Calculated properties

tetragonal PbTiO3, Rh atom occupying a Pb lattice site by r²SCAN with HSE06 band edges (remark: a charge may not be stable; such peaks were too low in GaN) -> emission peak if radiative (electron capture at charge 0) 1.27 eV
monoclinic HfO2, defect pair of a Ca atom occupying a Hf lattice site and a N atom occupying an O lattice site, charge -2, spin 1/2, on the O site with 4 Hf at a mean 2.20 Å, about C1 symmetry, nucleus: O with 2 Hf at 1.96 to 2.04 Å and 1 Ca at 2.21 Å, 2.69 Å from the atom with the most spin by r²SCAN on HSE06 geometries -> quadrupole coupling eQVzz/h of ¹⁷O -0.95 MHz, net spin on the atom (in its Voronoi cell) 0.028 electrons
α-cristobalite SiO2(101) surface with 4.9 F atoms per nm², C atom (in C9H17N2Zr; bonded to 3 H and N; one of 4 alike) of reacted ZrCp(NMe2)3 (split into C9H17FN2Zr (with F from the slab, with no bond to the surface) and C2H6N (on Si)), surface concentration Γ = 0.61 nm⁻² by HSE06 ΔSCF on r²SCAN+rVV10 geometries (remark: its lab check passed, but had no case like this; other products may be lower) -> core-level C 1s binding energy (from the vacuum level of the adsorbate-free surface, calibrated to one measured line) 291.27 eV
amorphous phase of In-Ga-Zn-O with 1:1:4 cation stoichiometry, O atom (bonded to 4 Zn; to 3 Zn without the defect; 3.91 Å from the defect) at an O vacancy with one H 2.9 Å away (charge -1; as H on metal; the missing O was bonded to 4 Zn; the metals nearest to the vacant site are Zn at 1.1 Å, Zn at 1.6 Å, Zn at 2.2 Å, Zn at 3.2 Å and Zn at 3.3 Å) by LAK on r²SCAN geometries (remark: such values missed their lab check; a learned potential made the glass; metals trap two of the electrons, and in HSE06 such forms are almost never as stable as charge +1; includes a lasting rearrangement of the glass) -> quadrupole coupling C_Q of ¹⁷O 1.25 MHz
amorphous Ga-Zn mixed oxide with a molar Ga-to-Zn ratio of 2:1, H atom (neighbours Zn at 1.75 Å (which has 3 O), Ga at 1.76 Å (3 O); nearest O at 2.45 and 2.50 Å) at an O vacancy with one H 3.0 Å away (charge -1; as H on metal; the missing O was bonded to 2 Ga and 2 Zn; the metals nearest to the vacant site are Ga at 1.1 Å, Ga at 1.7 Å, Zn at 2.5 Å, Ga at 3.2 Å and Zn at 3.4 Å) by HSE06 on r²SCAN geometries (remark: such values missed their lab check, which had only other elements; a learned potential made the glass; metals trap two of the electrons; includes a lasting rearrangement of the glass) -> quadrupole coupling C_Q of ²H 0.052 MHz, field-gradient asymmetry η 0.57
amorphous In-Ga-Zn oxide (In:Ga:Zn = 10:1:1), In atom (bonded to 5 O and 1 H; to 6 O without the defect; 2.12 Å from the defect) at an O vacancy with one H 3.1 Å away (charge -1; as H on metal; the missing O was bonded to 4 In; the metals nearest to the vacant site are In at 1.7 Å, In at 1.9 Å, In at 2.2 Å, In at 3.1 Å and In at 3.7 Å) by DFT (r2SCAN) (remark: such values missed their lab check, which had only other elements; a learned potential made the glass; it may ionize in a larger cell; metals trap two of the electrons, and in HSE06 such forms are almost never as stable as charge +1) -> quadrupole coupling C_Q of ¹¹⁵In -153 MHz, field-gradient asymmetry η 0.60
rupture of the Si–O linkage of Si(OH)2F-OH by H3PO4 acting together with H3O⁺ in water, associative route in 1 M pre-associated etchant with 3 extra explicit solvent waters by ωB97M-V/C-PCM//B3LYP-D4 (remark: this method missed its lab check) -> Gibbs energy barrier at 25 °C (largest rise from the reactants or any minimum reached first) 57.9 kJ/mol, log10 of the Eyring rate per bond in s⁻¹ (25 °C, 1 mol/L of preassociated etchant) 2.7
tetragonal MgZnSe2 (magnesium zinc selenide) (P-4m2), Co atom occupying a Mg lattice site, chemically ordered alloy, elemental reservoirs (Δμi = 0 for all species) by hybrid DFT (HSE06) (remark: a hybrid suits this metal reservoir poorly; not checked against measurements) -> formation energy with Fermi level in mid gap 1.19 eV, most stable charge with Fermi level in mid gap 0.00 e, formation energy with Fermi level at valence band top (charge 0) 1.19 eV, formation energy with Fermi level at valence band top (charge -1) 4.11 eV
amorphous phase of In-Ga-Zn-O with 2:3:1 cation stoichiometry, O atom (bonded to 3 Ga; 2.92 Å from the defect) at an O vacancy holding two H (charge +2; as one H on metal and a hydroxyl; the missing O was bonded to 2 In and 2 Ga; nearest metals Ga at 1.9 Å, Ga at 2.4 Å, In at 2.5 Å, In at 3.0 Å and In at 3.4 Å) by DFT (r2SCAN) (remark: such values missed their lab check; a learned potential made the glass) -> quadrupole coupling C_Q of ¹⁷O 6.45 MHz, field-gradient asymmetry η 0.36
reaction Ru(acac)2(CO)2* → Ru(acac)2(CO)* + CO* on Al/Ru-terminated RuAl(110), acac: acetylacetonate by harmonic transition-state theory on optB88-vdW//rev-vdW-DF2 (remark: the same calculation in rev-vdW-DF2 missed its lab check on barriers) -> log10 of the forward rate constant in s⁻¹ (200 °C) 9.0, log10 of the forward rate constant in s⁻¹ (300 °C) 9.9, log10 of the forward rate constant in s⁻¹ (400 °C) 10.5, log10 of the backward rate constant in s⁻¹ (300 °C, per site at unit coverages) -2.6, log10 of the reaction probability per collision from the gas (300 °C) 0.0
fluorine-terminated rutile SnO2(110) at 9.3 F nm⁻², reaction SnH3* + F* + H2(g) → SnH4* + HF(g) at a top Sn atom (originally bonded to 5 O and 1 F), 1.29 nm² surface cell by RPBE//r²SCAN+rVV10 (remark: not checked against measurements; a state may be metastable; sensitive to the slab's thickness; the last uptake includes an O atom's return to its site) -> reaction energy of the ligand's uptake 0.50 eV
the reaction Ru(acac)2(CO)2(g) → Ru(s) + 6 CH2CO(g) + H2(g), acac: acetylacetonate by RPBE//rev-vdW-DF2 (remark: this method missed its lab check, putting depositions too far uphill) -> electronic reaction energy 7.24 eV, reaction free energy with each gas at 1 bar (200 °C) 1.68 eV, reaction free energy with each gas at 1 bar (300 °C) 0.70 eV, reaction free energy with each gas at 1 bar (400 °C) -0.28 eV
amorphous phase of In-Ga-Zn-O with 3:1:2 cation stoichiometry, O atom (bonded to 1 In, 1 Ga and 2 Zn; 2.94 Å from the defect) at interstitial H (charge +1; as a hydroxyl; nearest metals In at 2.5 Å, Ga at 2.5 Å, In at 2.6 Å, In at 2.7 Å and Zn at 2.8 Å) by HSE06 on r²SCAN geometries (remark: such values missed their lab check; a learned potential made the glass) -> quadrupole coupling C_Q of ¹⁷O -3.05 MHz
clean Mo(110), band of the rock of CH3 bonded to N (mixed with the wag of CH2 bonded to two Mo and N; 2 modes per cell) at the reacting site after the step NMe2* → MeN=CH2* + H* (earlier: NMe2 is adsorbed alone), cell area 1.1 nm² by r²SCAN+rVV10 (remark: such values missed their lab check in r2SCAN+rVV10; the product may have lower forms) -> harmonic wavenumber (intensity-weighted mean) 1106 cm-1, harmonic wavenumber with D in place of H 866 cm-1
clean Au(111), ordered monolayer of the carboxylic acid C3H6O2 (R-COOH → RCOO* + ½ H2, R = ethyl), surface density 3.92 molecules per nm², 2 in each cell by BEEF-vdW on rev-vdW-DF2 geometries (remark: not checked against measurements; without the herringbone reconstruction) -> reaction energy per molecule (from the uncoated surface and the gas, negative if favourable) 0.45 eV, work function of the uncoated surface 5.39 eV
the reaction HCHO* → HCO* + H* on Ir(111) precovered with 2.9 CH2CHCH2 per nm², 1.03 nm² cell by harmonic transition-state theory on RPBE//rev-vdW-DF2 (remark: the saddle is mainly another motion than the bond's breaking) -> log10 of the forward rate constant in s⁻¹ (200 °C) 11.5, log10 of the forward rate constant in s⁻¹ (300 °C) 11.6, log10 of the forward rate constant in s⁻¹ (400 °C) 11.8, log10 of the backward rate constant in s⁻¹ (300 °C, per site at unit coverages) 6.0